Computed values

r2SCAN gives ZrNiCd [P-62m] (elements: metals) a minimum site-exchange energy of two unlike atoms of 0.27 eV.

r2SCAN predicts that a CeMg2Si2-type BaPd2As2(103) slab has a work function φ of 3.47 eV.

r2SCAN gives Nb2BeGe [Amm2] a bulk modulus K of 185 GPa.

r2SCAN gives MnIr5 [C2/m] a volume per atom of 14.0 A^3/atom.

G0W0@r2SCAN, with the vacuum from r2SCAN predicts that the (001) surface of Ruddlesden-Popper Ba2ZrO4 [I4/mmm] has an electron affinity χ of the lowest-energy surface from G_0W_0 of -0.10 eV and an IP (G0W0, most stable surface) of 5.09 eV.

r2SCAN+U+rVV10 predicts that the (110) surface of double perovskite Ba2NiMoO6 [Fm-3m] has a surface energy per unit area of 1.26 J/m2.

HSE06 gives orthorhombic zinc silicon nitride [Pna2_1] a ΔE_f of -0.88 eV per atom.

HSE06 gives Sb3AsTe6 [Pmc2_1] a calculated electronic band gap of 0.64 eV.